{"compound": "CdI2-type HfSe₂", "measured": "band gap 1.13 eV", "method": "GW (G0W0 from PBE)", "calculated electronic band gap [eV]": 1.0}
{"compound": "Li1 Nb1 O1 S1", "space_group": "Pmm2, orthorhombic", "system": "-0.8% [100] uniaxial strain", "method": "DFT (PBEsol)", "calculated electronic band gap [eV]": 0.0}
{"compound": "Si2 Sr1 Ti1", "space_group": "Pmc2₁, orthorhombic", "system": "at 8 GPa", "method": "DFT (PBE)", "calculated electronic band gap [eV]": 0.0}
{"compound": "O4 S1 Ta2", "space_group": "C2/m, monoclinic", "method": "optB86b-vdW", "calculated electronic band gap [eV]": 0.0}
{"compound": "Al1 Ga1 P1 Sb1", "space_group": "Pmm2, orthorhombic", "method": "r²SCAN+rVV10", "calculated electronic band gap [eV]": 0.5}
{"compound": "Sc2InN3", "space_group": "P-3m1", "system": "+3% biaxial strain in the (0001) plane", "method": "HSEsol", "calculated electronic band gap [eV]": 2.2}
{"compound": "Pt1 S2 Se2 Sn1", "system": "two-dimensional crystal", "method": "HSE06@PBE", "calculated electronic band gap [eV]": 1.5}
{"compound": "In4 S2 Se1 Te1", "space_group": "P3m1, trigonal", "method": "r²SCAN+D3(BJ)", "calculated electronic band gap [eV]": 0.5}
{"compound": "VSnSe4", "space_group": "P-3m1", "system": "+1.5% uniaxial strain along [11-20]", "method": "LDA (VWN)", "calculated electronic band gap [eV]": 0.0}
{"compound": "SnGeSe2", "space_group": "Pmn21", "method": "DFT-LDA", "calculated electronic band gap [eV]": 0.2}
{"compound": "CaTi2Pb2", "space_group": "P4/nmm", "method": "r2SCAN meta-GGA", "calculated electronic band gap [eV]": 0.0}
{"compound": "ScGe2SbTe5", "space_group": "P3m1", "method": "DFT (PBE)", "calculated electronic band gap [eV]": 0.4}
{"compound": "demicheleite-(Cl) (BiSCl)", "system": "at 3 GPa", "measured": "BiSCl (SbSI type, Pnma) at ambient pressure: band gap 1.89 eV", "method": "DFT-LDA", "calculated electronic band gap [eV]": 1.6}
{"compound": "Nb1 O8 Ta1 Y2", "space_group": "C222, orthorhombic", "system": "at 1.5 GPa", "method": "HSE06@PBE", "calculated electronic band gap [eV]": 4.0}
{"compound": "Au2 Th1", "space_group": "P6/mmm, hexagonal", "system": "at 3 GPa", "method": "DFT (PBEsol)", "calculated electronic band gap [eV]": 0.0}
{"compound": "alpha-GeTe", "system": "biaxial ε∥ = -1.6%, (0001) plane", "measured": "unstrained GeTe (R3m): optical gap 0.5 eV", "method": "HSE06@PBE", "calculated electronic band gap [eV]": 0.5}